Calculated properties

Crystal	System	Method	Remark	Adsorbate binding energy (negative = attractive) [eV]	Shift in adsorption energy vs. the clean surface (positive if weaker) [eV]
Si₃H₈ adsorbed on the silicon-terminated (112) face of tetragonal MoSi₂ already covered with 8.1 chlorine atoms per square nanometer	cell cross-section 1.24 nm^2	r2SCAN+rVV10//rev-vdW-DF2	the same calculation in rev-vdW-DF2 missed its lab check on clean surfaces; the surface itself rearranges; the layer has a lower arrangement that the search missed; may include a further rebuilding of the surface	-0.49	0.03